| crystal | system | theory | remark | TS bond distance of the Br–Br bond cleaved in the reaction [angstrom] |
|---|---|---|---|---|
| rutile-structured GeO2 (110) surface without adsorbates | etch step Br2(g) → Br (on 1 Ge) + Br (on 1 O) (Br2 breaking its Br-Br bond), 1.07 nm² surface cell | r2SCAN+rVV10 | may be too low, as electrons may enter the slab's coarsely sampled conduction band; sensitive to the slab's thickness | 2.85 |